{"formula": "hydroxylated wurtzite ZnO(0001), with 5.6 bridging OH per nm²", "case": "O atom (bonded to Mo, and to Zn of the surface) of intact adsorbed MoO2Cl2, coverage 0.92 per nm²", "xc": "r2SCAN ΔSCF on r2SCAN+rVV10 geometries", "remark": "its lab check passed, but had no case like this; the slab has an unscreened polarization field; partly dissociated, with a bond stretched by over 18%; a bond of the surface opens", "final-state component of the O 1s CLS (referenced to the substrate line) [eV]": -0.06}